DFT results

Within rev-vdW-DF2, Cs2Ta2TeSSe4 in P1 is found to have a ΔEf of -1.03 eV per atom.
RuTiAs in P-62m, No. 189 was studied in TPSS (remark: doubtful: it includes the strain energy of another functional's geometry), where its ΔEf equals -0.72 eV per atom.